compound  case  functional  remark  ΔE for O transfer (film → electrode) [eV]
ferroelectric Pca2_1 Hf0.5Zr0.5O2(001) film sandwiched between O-terminated IrO2(100) electrodes under short-circuit conditions  8 cation planes thick, ordered alloy, rutile IrO2 strained to fit the film, abrupt single-domain model, polarization counted from cubic fluorite, polarized from bottom to top, with one O moved from the film's outermost layer into the electrode at the top interface, one per 79 Å², neutral cell  LDA on r2SCAN+rVV10 geometries  not checked against measurements; an electrode reconstructed; an unfinished lab check has two electrodes in the wrong order; the film became distorted at an interface  5.35